isolated Sn adatom on H-terminated Si(100)-(2×1) (one H per dimer atom) | rev-vdW-DF2 (remark: the same calculation in r2SCAN+rVV10 missed its lab check on metal adatoms) | E<sub>ads</sub> (vs. isolated atom, negative = bound): -2.189 eV
near-interface oxygen vacancy in a-Al<sub>2</sub>O<sub>3</sub>/a-SiO<sub>2</sub>, 0.9 Å into the amorphous SiO2 from interface 1, total charge 0, reaction: Si-Si + HF → Si-F + H-Si | HSE06 (remark: one path at one site in one model; not checked against measurements) | ΔE‡ (forward): 1.94 eV | E<sub>TS</sub> − E<sub>FS</sub>: 1.85 eV | reaction energy, ΔE: 0.08 eV
bare anatase TiO2(101), C atom (bonded to 3 H and C; one of 3 alike) of intact adsorbed AlEt3, coverage 0.86 per nm² | HSE06 ΔSCF on r2SCAN+rVV10 geometries (remark: not checked against measurements; at best metastable, as a reacted form is lower) | C 1s BE shift from gas-phase Et3Al (reference atom: C bonded to 3 H and C): -0.84 eV
a-In–Ga–Zn–O with cation ratio In:Ga:Zn = 3:2:1, O atom (bonded to 2 In and 1 Ga; to 2 In and 2 Ga without the defect; 3.73 Å from the defect) at interstitial H (charge -1; as a hydroxyl; nearest metals Ga at 2.3 Å, Ga at 2.5 Å, In at 2.6 Å, In at 3.1 Å and In at 3.2 Å) | r²SCAN (remark: such values missed their lab check; a learned potential made the glass; metals trap two of the electrons, and in HSE06 such forms are almost never as stable as charge +1; includes a lasting rearrangement of the glass) | ¹⁷O quadrupolar coupling constant C_Q: 1.95 MHz | quadrupolar asymmetry parameter η<sub>Q</sub>: 0.80
uncharged aqueous species [Sn(C<sub>10</sub>H<sub>12</sub>N<sub>2</sub>O<sub>8</sub>)(H<sub>2</sub>O)<sub>2</sub>], square antiprismatic, singlet, ligand bound by 2 amine N and 4 carboxyl O; ligand, in any protonation state: ethylenediaminetetraacetate | ωB97M-V/SMD//B3LYP-D4 with 12 explicit outer waters | summed IAO partial charge of the outer waters: -0.08 e
orthorhombic Sb<sub>2</sub>Se<sub>3</sub> (Pnma), ruthenium at an interstitial site (Ru<sub>i</sub>) | r2SCAN+rVV10 with HSE06 band edges (remark: a lower state may be missing; such peaks were too low in GaN) | PL band maximum ħω_max for radiative capture of a VBM hole in charge state -2: 0.47 eV
amorphous In-Ga-Zn oxide (In:Ga:Zn = 1:4:1), Ga atom (neighbours O at 1.86, 1.87 and 1.88 Å; H at 1.58 Å; nearest metal Ga at 3.03 Å; 1.58 Å from the defect) at an O vacancy holding one H (charge -1; as H on metal; the missing O was bonded to 1 In and 2 Ga; nearest metals Ga at 1.8 Å, Ga at 2.0 Å, In at 2.5 Å, Zn at 3.3 Å and Ga at 3.4 Å) | r²SCAN (remark: such values missed their lab check; a learned potential made the glass; it may ionize in a larger cell; metals trap two of the electrons, and in HSE06 such forms are almost never as stable as charge +1) | C_Q (e²qQ/h) of ⁷¹Ga: 21.4 MHz | quadrupolar asymmetry parameter η<sub>Q</sub>: 0.31
hydroxylated (111) surface of bixbyite-type In<sub>2</sub>O<sub>3</sub> with a bridging OH coverage of 3.4 nm⁻², surface In atom (bonded to 5 O; 1.5 Å below the adsorbate-free surface's top heavy atom) beside the adsorbed product of the step O-H* + InMe3 → O-InMe2* + CH4, coverage 0.56 per nm² | r2SCAN on r2SCAN+rVV10 geometries (remark: the product may have lower forms) | net Bader charge of the indium atom in the ground state: 1.88 e | QTAIM charge of In in the presence of the core hole, including the hole's charge: 2.28 e